Simulation summary

Calculations on SrAl$_{2}$Te$_{4}$ in P4/nbm, no. 125 with BLYP yield a theoretical E$_{g}$ of 1.49 eV.

With HSE06, we obtain for the (110) face of ordered FeGa$_{0.2}$Al$_{0.8}$ in P4/mmm, no. 123 (film thickness 6.0 Å) a theoretical E$_{g}$ of 0.00 eV.

With PBEsol, we obtain for the (110) face of MgTaRh$_{2}$ in P4/mmm, no. 123 (film thickness 4.3 Å) a theoretical E$_{g}$ of 0.00 eV.

Calculations on CaPt2 in P63/mmc with HSE06 yield a theoretical E$_{g}$ of 0.00 eV.